* Zr5Ru intermetallic (No. 12), Hf on the Zr site (13-fold site), sublattice concentration 1/30: PET-MAD-S 1.6 (machine-learned potential) substitution energy E_sub -0.03 eV
* potassium scandium bismuth selenide (K2Sc2Bi2Se) (No. 139), Cl on the Se site, sublattice concentration 1/5: PET-OMat-S (machine-learned potential) substitution energy E_sub -0.09 eV
* ordered Mg0.25Zn0.75O (No. 9), Ga on the Zn site (site 3 of 3), sublattice concentration 1/12: SevenNet-l3i5+D3(BJ) (machine-learned potential) substitution energy E_sub -0.37 eV
* mercury zinc oxide (HgZn2O3) (No. 43), Cd on the Zn site (site 1 of 3), sublattice concentration 1/8: SevenNet-0 (machine-learned potential) substitution energy E_sub 0.75 eV
* hafnium palladium arsenide (Hf6PdAs2) (No. 157), Zr on the Hf site (4-fold site), sublattice concentration 1/18: r²SCAN substitution energy E_sub -0.04 eV
* MgCo2P2 (I4/mmm), Pd substituting for Co, 1 in 10: r2SCAN+rVV10 substitution energy E_sub 0.72 eV
* Cu3Zn intermetallic (No. 139), Au on the Cu site (site 2 of 2), sublattice concentration 1/24: SCAN+rVV10 (remark: doubtful: it includes the strain energy of another functional's geometry) substitution energy E_sub -0.25 eV
* LiNbO3-type magnesium metatitanate, Sn on the Mg site, sublattice concentration 1/8: r²SCAN substitution energy E_sub 5.49 eV
* ordered ZnS0.4Te0.6 (No. 119), Ga on the Zn site (next to 4 S), sublattice concentration 1/15: SevenNet-l3i5 (machine-learned potential) substitution energy E_sub 0.53 eV
* Y2PdIn8 intermetallic (No. 123), Ga on the In site (site 1 of 3), sublattice concentration 1/24: r²SCAN substitution energy E_sub 0.10 eV
* La4GaSn3 intermetallic (No. 25), Si on the Ga site, sublattice concentration 1/4: PET-MAD-S 1.6 (machine-learned potential) substitution energy E_sub 0.05 eV
* CaSb (P-62m), Si substituting for Sb (site 2 of 2), 1 in 18: rMS-RPBEl (remark: doubtful: it includes the strain energy of another functional's geometry) substitution energy E_sub 1.78 eV
* stannite-type CZTSe, O on the Se site, sublattice concentration 1/16: HSE06 (remark: doubtful: it includes the strain energy of another functional's geometry) substitution energy E_sub -0.07 eV
* WMoS2Te2 (No. 6), As on the Te site (site 2 of 4), sublattice concentration 1/8: PET-OMat-S (machine-learned potential) (remark: doubtful: it includes the strain energy of another functional's geometry) substitution energy E_sub 0.52 eV
* lead(IV) oxide (No. 62), Ga on the Pb site, sublattice concentration 1/8: PET-OMAD-S (machine-learned potential) substitution energy E_sub -0.56 eV
* potassium thallium chloride (KTlCl2) (No. 160), Ba on the K site, sublattice concentration 1/7: HSE06 (remark: doubtful: it includes the strain energy of another functional's geometry) substitution energy E_sub -0.85 eV
* SrGe2P2 (No. 166), Si on the P site, sublattice concentration 1/14: r²SCAN (remark: doubtful: it includes the strain energy of another functional's geometry) substitution energy E_sub 1.00 eV
* CaGeO3 wollastonite (P-1), Sn substituting for Ge (site 2 of 3), 1 in 6: r²SCAN substitution energy E_sub 1.51 eV
* cadmium(II) iodide (No. 164), Te on the I site (site 2 of 5), sublattice concentration 1/30: r2SCAN+rVV10 (remark: doubtful: it includes the strain energy of another functional's geometry) substitution energy E_sub 2.10 eV
* niobium monoxide (No. 221), Ba on the Nb site, sublattice concentration 1/12: LDA (remark: doubtful: it includes the strain energy of another functional's geometry) substitution energy E_sub 3.75 eV
* AlB2-type yttrium diboride, Sb on the Y site, sublattice concentration 1/18: MS1 (remark: doubtful: it includes the strain energy of another functional's geometry) substitution energy E_sub 2.71 eV
* VPd8 (I4/mmm), Zn substituting for Pd (next to 10 Pd and 2 V), 1 in 24: HSE06 substitution energy E_sub -1.47 eV
* ZnBF5 (No. 15), Au on the Zn site, sublattice concentration 1/4: HSE06 substitution energy E_sub 5.06 eV
* titanium nitride (Ti3N) (No. 167), vanadium on the Ti site, sublattice concentration 1/24: r²SCAN substitution energy E_sub 0.45 eV